Calculations on graphene-supported Cu_3 cluster (lowest-lying isomer found, unreacted with the support) with DFT-PBEsol (remark: the same calculation in r2SCAN+rVV10 missed its lab check) yield an energy gain per atom on clustering of isolated adatoms (positive if clustering is favorable) of 1.33 eV, an adatom detachment energy (one atom, final state an isolated adatom) of 1.73 eV, an energy per atom relative to the bulk metal of 2.20 eV and an Eb/n relative to isolated gas-phase atoms (positive = bound) of 1.88 eV.
With DFT-r2SCAN, we obtain for a Zn atom (bonded to 4 O; 3.21 Å from the defect) at an O vacancy (charge +2; the missing O was bonded to 1 In, 1 Ga and 2 Zn; nearest metals Ga at 2.4 Å, In at 2.5 Å, Zn at 2.5 Å, Zn at 2.8 Å and Ga at 3.2 Å) in InGaZnO₄ (amorphous, low density, 5.53 g/cm³) (remark: such values missed their lab check; a learned potential made the glass) a ⁶⁷Zn quadrupolar coupling constant C_Q of 37.7 MHz and an asymmetry parameter η of the electric field gradient tensor of 0.13.
With r²SCAN+rVV10, we obtain for a free-standing (101) film of 8 cation layers cut from polar orthorhombic (Pca21) HfO2 (polar axis c, with 1 H2O taken up on each face per 36 Å² cell) (remark: not checked against measurements; it may have no barrier to the lower form; sensitive to the arrangement of H; only metastable) a vacuum level difference between the polar faces (positive minus negative) of -2.26 eV and an ionisation energy change ΔIE from the bare film (bulk band-edge reference, two-face average) of 0.23 eV.
With HSE06 on r²SCAN geometries, we obtain for Sb on Ge's site at the 90° Shockley partial in Ge (Fd-3m) (Burgers vector 1/6⟨112⟩, line along ⟨110⟩, glide plane (111), core structure: glide set, with the double-period reconstruction, one defect per 16.1 Å of line) (remark: the same calculation in r2SCAN missed its lab check in Si; an electronic state is unsure) a binding energy to the dislocation (positive = attractive) at a Fermi level 0.04 eV above the VBM of 0.21 eV and a binding energy to the dislocation (positive = attractive) at a Fermi level 0.61 eV above the VBM of 0.21 eV.
Calculations on rhombohedral Mo₆YSe₈ (R3̄, rhombohedral) (DFT-r2SCAN optimised crystal structure) with r²SCAN + SOC + Boltzmann transport with a constant mean free path (remark: not checked against measurements) yield a transverse ordinary magnetoresistance Δρ/ρ0 (three-axis mean, B × mean free path = 100 T·nm) of 1.1 %, a transverse ordinary magnetoresistance Δρ/ρ0 (three-axis mean, B × mean free path = 1000 T·nm) of 38 %, an orbital Δρ∥/ρ0 averaged over three axes at Bℓ = 100 T·nm of 0.68 % and an orbital Δρ∥/ρ0 averaged over three axes at Bℓ = 1000 T·nm of 26 %.
Calculations on gaseous PdCpF⁻ (doublet, anion of: (cyclopentadienyl)fluoropalladium) with ωB97X-D3(BJ) yield a ZPE correction of 2.261 eV.
Calculations on gaseous OsMe (name: methylosmium) with r²SCAN-D4//ωB97X-D3(BJ) (remark: not checked against measurements) yield an ionisation energy (vertical) of 7.76 eV, an IE_ad of 7.79 eV and a vertical electron affinity EA_v of 1.08 eV.
Calculations on the (11-21)[1-100] symmetric tilt grain boundary in hcp Os with RPBE (remark: not checked against measurements) yield a work of separation into two free surfaces of 6.25 J/m2.
Calculations on In at the Σ7 (21-30)[0001] symmetric tilt grain boundary in hcp Ru (one solute atom per 0.61 nm²) with DFT-r2SCAN (remark: this method missed its lab check) yield a solute segregation energy to the lowest-energy site from a substitutional site in bulk Ru (negative if bound) of -1.81 eV.
With rev-vdW-DF2//r²SCAN+rVV10, we obtain for the etch step (*O)2Si(OH)2 + H2O(g) → (*O)Si(OH)3 + *OH (H2O breaking the Si-O back bond) on α-quartz SiO2(0001) with 9.7 geminal silanols per nm² (1.44 nm² cell) (remark: not checked against measurements) an initial-state adsorption energy E_ads (negative values indicate binding) of -0.50 eV, a reaction energy from the separated reactants to the product of 0.36 eV and a reaction energy relative to the separated reactants, at the most favorable site found of 0.16 eV.
Calculations on the O interstitial (Oᵢ) in gallium(III) antimonide (GaSb) (in the most stable geometry along its diffusion pathway) with DFT-r2SCAN (remark: not checked against measurements) yield a lowest eigenvalue of the elastic dipole tensor in charge state 0 (positive for lattice expansion) of 2.2 eV, a middle principal value of the elastic dipole tensor Pij at q = 0 (positive = expands the crystal) of 2.4 eV and a P1 in the 0 charge state (elastic dipole principal values ordered P1 ≥ P2 ≥ P3, positive for dilatation of the crystal) of 9.9 eV.
With r²SCAN+rVV10 with HSE06 band edges, we obtain for the Ru interstitial (Ruᵢ) in orthorhombic GeAsSe (Pnna, orthorhombic) (growth conditions chosen to minimise the dopant's formation energy, Ru chemical potential -1.15 eV referenced to the element) (remark: a lower state may be missing; not checked against measurements) an E_f(q = +3, EF = E_VBM) of 1.68 eV, an E_f(q = +2, EF = E_VBM) of 1.54 eV, an E_f(q = +1, EF = E_VBM) of 2.13 eV, an E_f(q = 0, EF = E_VBM) of 3.05 eV, an E_f(q = -1, EF = E_VBM) of 4.54 eV and an E_f(q = -3, EF = E_VBM) of 8.81 eV.
Calculations on cubic platinum dialuminide (PtAl₂) (Fm3̄m, cubic) (CaF2-type, under pure shear stress on (001) along [100]) with DFT-r2SCAN (remark: this method missed its lab check; in r2SCAN an instability sets in before the peak) yield a τ_ideal (true shear stress, first peak) of 3.46 GPa and a normalized ideal shear strength τ_max/G of 0.069.
Calculations on the surface reaction Mo(CH₃)Cl_ads → Mo(CH₃)_ads + Cl_ads on single-crystal Mo(321) with optB88-vdW//rev-vdW-DF2 (remark: the same calculation in rev-vdW-DF2 missed its lab check) yield a forward activation barrier from the adsorbed reactant of 0.05 eV.
Calculations on an interstitial O₂ in amorphous InGaZnO_x (In:Ga:Zn = 2:1:2) (charge -1, as a superoxide ion, with O bonded to Zn at 2.19 Å, Ga at 2.30 Å, and O bonded to In at 2.33 Å, Zn at 2.42 Å) with DFT-r2SCAN (remark: a learned potential made the glass) yield a r(O–O) of 1.330 angstrom, a highest harmonic vibrational frequency of the defect atoms (host fixed) of 1122 1/cm and a mean Bader atomic charge QB of the specified O atoms of -0.43 e.
With harmonic transition-state theory on optB88-vdW//rev-vdW-DF2, we obtain for the reaction TiCl3* → TiCl2* + Cl* on Si/Ti-terminated C54-TiSi2(131) (axes a < b < c) (remark: the same calculation in rev-vdW-DF2 missed its lab check on barriers) a lg(k_fwd/s⁻¹) at 200 °C of 4.2, a lg(k_fwd/s⁻¹) at 300 °C of 5.6, a lg(k_fwd/s⁻¹) at 400 °C of 6.6 and a log10 of the backward rate constant in site⁻¹ s⁻¹ at 300 °C and unit coverages of 4.0.